Simulation summary

| Crystal | System | Theory | Remark | Result |
|---|---|---|---|---|
| ScCp2Cl adsorbed on Al/Sc-terminated Al3Sc(111) precovered with 15.3 Al per nm² | surface cell area 2.03 nm² | RPBE//rev-vdW-DF2 | the same calculation in rev-vdW-DF2 missed its lab check on clean surfaces; the surface itself rearranges; the layer rearranges into a higher form than its reference, and a lower one may exist | ΔE_ads (negative for stable adsorption) -0.49 eV |
| amorphous In-Zn oxide (In:Zn = 1:1) | In atom (bonded to 6 O; 3.75 Å from the defect) at an O vacancy holding one H (charge +1; as H on metal; the missing O was bonded to 2 In and 2 Zn; nearest metals Zn at 1.9 Å, In at 2.1 Å, Zn at 2.6 Å, In at 3.0 Å and In at 3.6 Å) | r²SCAN | such values missed their lab check, which had only other elements; a learned potential made the glass | QCC C_Q for In-115 151 MHz; asymmetry η_Q of the quadrupole coupling tensor 0.82 |
| indium nitride (InN) | As substitutional on N (As_{N}), charge state 0, defect concentration 1×10²⁰ cm⁻³, orientational average | PBEsol (partly with r2SCAN force constants) + T-matrix and Boltzmann transport | the same calculation in r2SCAN missed its lab check; the host's gap nearly or wholly closes in this functional | loss of lattice thermal conductivity (LTC) at 300 K 53 %; increase in thermal resistivity at 300 K 9.9 m K/kW |
| (001)-oriented polar orthorhombic HfO2 (space group Pca2_1) between short-circuited (0001)-oriented zirconium electrodes | 8 cation layers thick, hcp Zr strained to match the film, abrupt interfaces, single domain, polarization relative to cubic fluorite | LDA on r2SCAN+rVV10 geometries | the same calculation in r2SCAN+rVV10 missed its lab check; the electrode is strained by up to 7.1%; an electrode reconstructed; includes any change in the interface's bonding | electron barrier with polarization pointing away from the electrode minus that with it pointing toward the electrode -0.25 eV |